Computed values

Ca₆S₅Se in No. 12, -2% uniaxial strain along [100]; GW (G0W0@PBEsol); theoretical smallest direct gap: 4.478 eV